gaseous SnH3Ph⁻ (doublet, anion of: trihydrido(phenyl)tin) was studied in ωB97X-D3(BJ) (remark: the ion is at best metastable), where its highest Hirshfeld spin population on one lone H on the central Sn equals 0.20 and its Hirshfeld spin population on the phenyl ligand equals 0.06.
An O atom (bonded to 2 In and 2 Zn; 3.04 Å from the defect) at interstitial H (charge -1; as H on metal; nearest metals In at 1.8 Å, Zn at 1.8 Å, In at 2.8 Å, Zn at 2.8 Å and Zn at 3.0 Å) in amorphous In-Ga-Zn oxide (In:Ga:Zn = 3:1:2) was studied in r2SCAN meta-GGA (remark: not checked against measurements; a learned potential made the glass; usually not the lowest form at this charge; includes a lasting rearrangement of the glass; without the cell's charged background, about 0.2 eV higher per unit of positive charge; with the core hole its sign may differ), where its initial-state O 1s binding-energy shift (relative to its element's mean in the defect-free film) equals -0.19 eV and its initial-state O 1s binding-energy shift (relative to the same atom without the defect) equals -0.13 eV.
Gd-doped tetragonal (P42/nmc) ZrO2 with Gd on 12.5% of cation sites and compensating vacancies on 3.12% of O sites (epitaxial constraint: polar phase (001), biaxial strain 0%, orientation of lowest energy for this phase, 1 SQS, Zr28Gd4O62) was studied in r2SCAN meta-GGA (remark: not checked against measurements; the tetragonal cell is distorted, and is tetragonal only on average), where its shortest edge of the pseudocubic cell equals 5.122 Å, its middle edge of the pseudocubic cell equals 5.153 Å and its longest edge of the pseudocubic cell equals 5.309 Å.
Cr on Si's site in diamond cubic Si (Fd-3m) (neutral, 2 unpaired electrons, 1e20 defects/cm³) was studied in HSE06 (partly with r2SCAN force constants) + T-matrix and Boltzmann transport (remark: the same calculation in r2SCAN missed its lab check; leaves out scattering by the defect's spin or reorientation; from a small supercell, whose images affect the defect strongly), where its mean phonon-defect scattering rate from the mass change alone (1 THz) equals 0.020 ns⁻¹, its mean phonon-defect scattering rate from the mass change alone (1.5 THz) equals 0.11 ns⁻¹, its mean phonon-defect scattering rate from the mass change alone (2 THz) equals 0.43 ns⁻¹, its mean phonon-defect scattering rate from the mass change alone (3 THz) equals 5.3 ns⁻¹, its mean phonon-defect scattering rate from the mass change alone (4 THz) equals 31 ns⁻¹ and its mean phonon-defect scattering rate from the mass change alone (6 THz) equals 20 ns⁻¹.